DFT results

At the RPBE level, GdHg (110) (Pm-3m) shows a DFT (RPBE) adsorption energy for O* of -2.35 eV, an E_ads of CO (RPBE) of -1.05 eV and an O adsorption energy minus CO adsorption energy (RPBE) of -1.30 eV.

According to RPBE, C15 CaIr2 (311) (Fd-3m) (slab: large) has a DFT (RPBE) adsorption energy for O* of -1.13 eV, an E_ads of CO (RPBE) of -2.81 eV and an O adsorption energy minus CO adsorption energy (RPBE) of 1.67 eV.

At the RPBE level, Co10GaB3 (110) (Fm-3m) (slab: large) shows a DFT (RPBE) adsorption energy for O* of -0.81 eV.

According to RPBE, the (110) surface of LiCuIn4 (I4/mcm) (remark: relaxed again to a volume 9% larger than its try's) has a DFT (RPBE) adsorption energy for O* of -0.27 eV, an E_ads of CO (RPBE) of -0.28 eV and an O adsorption energy minus CO adsorption energy (RPBE) of 0.02 eV.

According to RPBE, Mn5B3 (001) (I4/mcm) has a DFT (RPBE) adsorption energy for O* of -0.94 eV, an E_ads of CO (RPBE) of -1.72 eV and an O adsorption energy minus CO adsorption energy (RPBE) of 0.78 eV.

According to RPBE, the (110) surface of Ti2TaMo2 (I4/mmm) (slab: large) has a DFT (RPBE) adsorption energy for O* of -2.331 eV.

According to RPBE, the (110) surface of FeCo4Al3 (P4/mmm) has a DFT (RPBE) adsorption energy for O* of -0.421 eV.

At the RPBE level, CuPt-ordered Ga0.5Al0.5As (11-20) shows a DFT (RPBE) adsorption energy for O* of 0.28 eV, an E_ads of CO (RPBE) of -0.37 eV and an O adsorption energy minus CO adsorption energy (RPBE) of 0.64 eV.